First-principles data

Calculations on the (001) surface plane of Cd2P3I (C2/c) (3.7 Å thick film) with PBE yield a conduction band minimum below the vacuum level of 3.56 eV.

With PBE+D3, we obtain for the (111) surface plane of antifluorite K2Se (17.2 Å thick film) a conduction band minimum below the vacuum level of 1.19 eV.

With HSE06, we obtain for the (11-20) surface plane of ordered CdS0.5Se0.5 (P3m1) (8.6 Å thick film) a conduction band minimum below the vacuum level of 3.97 eV.

With PBE0@PBE, we obtain for the (001) surface of CsReN2F2 (C2/c) (12.2 Å film) a conduction band minimum below the vacuum level of 2.89 eV.

Calculations on an isolated sheet of Bi6Sb2Se7S5 with HSE06@PBE (remark: doubtful) yield a conduction band minimum below the vacuum level of 4.88 eV.

With PBE, we obtain for the (10-11) surface plane of ilmenite NaSbO3 (R-3) (4.5 Å thick film) a conduction band minimum below the vacuum level of 4.05 eV.

With optB88-vdW, we obtain for the (100) surface plane of Ga2AlSbAs2 (I-4m2) (8.2 Å thick film) a conduction band minimum below the vacuum level of 4.10 eV.

Calculations on the (10-10) surface of α-AlF3 (R-3c) (4.3 Å film) with PBEsol yield a conduction band minimum below the vacuum level of 3.50 eV.

Calculations on the (110) surface of BN (F-43m) (3.8 Å film) with HSEsol yield a conduction band minimum below the vacuum level of 5.40 eV. In experiments on BN (cubic, F-43m), the electron affinity is -0.3 eV.

Calculations on a (001)-oriented slab of titanium oxide (TiO2) (around 14 Å in thickness) with HSE06 yield a conduction band minimum below the vacuum level of 3.48 eV.

With rSCAN, we obtain for the (100) surface of tetragonal ZrOS (P4/nmm) (3.6 Å film) a conduction band minimum below the vacuum level of 4.39 eV.

With PBE, we obtain for the (11-20) surface of Ga2NAs (P3m1) (7.3 Å film) a conduction band minimum below the vacuum level of 4.42 eV.